- HfO8TiV2, free-standing 2D crystal: DFT-PBEsol vacuum work function 6.13 eV
- Co3Pd4 (C2/m), (100) face, film thickness 5.2 Å: DFT (LDA) vacuum work function 5.09 eV
- hexagonal close-packed elemental silver, (0001) face, film thickness 7.0 Å: DFT-PBEsol (remark: doubtful: the k-mesh, or the interpolation on it, may be too coarse) vacuum work function 4.73 eV [experiment: Ag (phase not stated): work function = 4.64 eV (one particular crystal face)]
- TaWMoS6, Br substituting for S (next to 1 Ta and 2 W) in a sheet, 1 in 30: DFT-PBEsol (remark: doubtful) vacuum work function 5.74 eV
- Al3Cu (R-3m), (11-20) face, film thickness 4.3 Å: DFT-PBEsol vacuum work function 4.25 eV
- AgAu5, (110)-oriented film, roughly 8 Å in thickness, a {210} face of the cubic parent, outermost gold substituted with palladium: DFT (LDA) vacuum work function 5.14 eV
- PdPtTe4 (P21/c), (001) face, film thickness 9.8 Å: DFT-PBEsol vacuum work function 4.57 eV
- NiPdSi2 (Pmmn), (010) face, film thickness 6.6 Å: DFT-r2SCAN vacuum work function 4.87 eV
- AlCo2Si2 (P-3m1), (0001) face, film thickness 9.3 Å: DFT-PBEsol vacuum work function 4.91 eV
- Au2CuPt3 (C2/m), (100) face, film thickness 17.3 Å: BLYP vacuum work function 4.91 eV
- FeB-type titanium monosilicide (Pnma), (100) face, film thickness 16.1 Å: DFT-PBEsol vacuum work function 2.97 eV
- Se4TiZr (P2/m), free-standing 2D crystal, 3-layer slab: DFT (LDA) vacuum work function 5.67 eV
- AlCd (R-3m), (10-10) face, film thickness 3.4 Å: DFT-PBEsol vacuum work function 4.28 eV
- BiIn2Sb, Sn at the Bi position (site 2 of 3) in a sheet, sublattice concentration 1/6: DFT-r2SCAN (remark: doubtful) vacuum work function 4.83 eV
- N2TiZr (P4/mmm), (110) face, film thickness 6.6 Å: optB88-vdW vacuum work function 2.69 eV
- C54 titanium disilicide, (001) face, film thickness 4.3 Å: DFT-PBEsol vacuum work function 4.02 eV [experiment: TiSi2 (Fddd): work function = 4 eV (approximate mid-value of reported values)]
- iron(II) selenide, free-standing 2D crystal: DFT-PBEsol (remark: doubtful) vacuum work function 4.40 eV
- NiPtRu2 (Cm), (010) face, film thickness 6.6 Å: DFT (LDA) vacuum work function 5.06 eV
- CoFe (Imma), (001) face, film thickness 11.9 Å: DFT-PBEsol vacuum work function 5.01 eV
- Ag2NiSn, (100)-oriented film, thickness: approx. 9 Å, indexing: ordered cell: DFT-r2SCAN vacuum work function 4.53 eV
- Bi2GeTe4 (R3m), free-standing 2D crystal, 2-layer slab: rev-vdW-DF2 (remark: doubtful) vacuum work function 4.46 eV
- CuTi (P4/mmm), (110) face, film thickness 5.6 Å: DFT (LDA) vacuum work function 4.19 eV
- RhAl3 (P-6m2), (11-20) surface, 4.4 Å film: DFT-PBEsol vacuum work function 4.31 eV
- B2 LiPd, (110) face, film thickness 10.4 Å: DFT-PBE vacuum work function 3.93 eV